formula	symmetry	functional	states at the Fermi level [per eV per atom]
Cu6Zn2Sn	C2/m	DFT-r2SCAN	0.25
Ba4AgAu3	Pmm2, no. 25	DFT-r2SCAN	0.74
Ru2AlSb	Fm-3m	DFT-r2SCAN	0.095
Ti3NiPd3As4	Pm, no. 6	DFT-r2SCAN	0.18
Sc3Te4	Pbam, no. 55	r²SCAN+rVV10	0.35
CaMg14Ga	Amm2, no. 38	DFT-r2SCAN	0.43
CuInCrTe3	P21/m	r²SCAN+rVV10	0.33
CrTi3Te8	R-3m, no. 166	r²SCAN+rVV10	0.29
Sr2Au4Zn5	Fmmm, no. 69	DFT-r2SCAN	0.43
La2YCoIn	P4/mmm, no. 123	DFT-r2SCAN	0.87
SrAg2Au3	Cmcm	DFT-r2SCAN	0.33
LaPt2Ge2	P21/c, no. 14	DFT-r2SCAN	0.38